{"formula": "elementary step CH3C(CH)CHC(C)CH2* + * → CH3C(C)CHC(C)CH2* + H* on Ru(10-15)", "xc": "optB88-vdW//rev-vdW-DF2", "remark": "the same calculation in rev-vdW-DF2 missed its lab check", "activation energy from the adsorbed reactant [eV]": 0.65}
{"formula": "elementary step PF2* + * → PF* + F* on Mo(110)", "xc": "optB88-vdW//rev-vdW-DF2", "remark": "the same calculation in rev-vdW-DF2 missed its lab check", "activation energy from the adsorbed reactant [eV]": 0.02}
{"formula": "reaction Ir(acac)(CO)2* → Ir(CO)2* + acac* on Ir(111) precovered with 2.5 acac per nm²", "case": "1.61 nm² cell, acac: acetylacetonate", "xc": "RPBE//rev-vdW-DF2", "remark": "DFT didn't follow the whole path; the reactant is unbound in this method, so this means little", "activation energy from the adsorbed reactant [eV]": 2.19}
{"formula": "BHOC(CH3)(CHC(CH3)(O))(ads) → BOC(CH3)(CHC(CH3)(O))(ads) + H(ads) on Rh(111)", "xc": "RPBE//rev-vdW-DF2", "activation energy from the adsorbed reactant [eV]": 0.01}
{"formula": "reaction H2* → 2 H* on Mo/N-terminated β-Mo2N(001)", "xc": "rev-vdW-DF2", "remark": "this method missed its lab check", "activation energy from the adsorbed reactant [eV]": 0.18, "apparent activation energy relative to the gas-phase reactant [eV]": -0.39}
{"formula": "dissociation of adsorbed CH2CHCCH into adsorbed CH2CHCC and an adsorbed H atom on Si-terminated PtSi(011) (axes b < a < c)", "xc": "RPBE//rev-vdW-DF2", "activation energy from the adsorbed reactant [eV]": 2.18, "apparent activation energy relative to the gas-phase reactant [eV]": 0.07}
{"formula": "bond scission step SiH2Cl2* → SiHCl2* + H* on the Co/Si-terminated (100) facet of CoSi at an initial coverage of 8.5 Cl* per nm²", "case": "cell cross-section 1.17 nm^2", "xc": "r²SCAN+rVV10//rev-vdW-DF2", "remark": "the same calculation in rev-vdW-DF2 missed its lab check on clean surfaces' barriers; the surface itself rearranges; it may split as it lands; the energy of spin polarization is rev-vdW-DF2's; getting through the layer probably has a higher barrier; the slab's lower magnetic state isn't used; the top lies below the separated reactants or products", "activation energy from the adsorbed reactant [eV]": 0.81}
{"formula": "surface reaction TiNI2_ads → TiNI_ads + I_ads on TiN(100), N/Ti termination", "xc": "r²SCAN+rVV10//rev-vdW-DF2", "remark": "the same calculation in rev-vdW-DF2 missed its lab check; the saddle has no imaginary mode on a rigid slab", "activation energy from the adsorbed reactant [eV]": 1.29}